Calculated properties

Crystal & Symmetry & Theory & Theoretical band gap [eV] \\
\hline
Ti6AgZn2 & I4/mmm & r2SCAN & 0.00 \\
cubic TlPdZrLi & #216 & evGW0 & 0.74 \\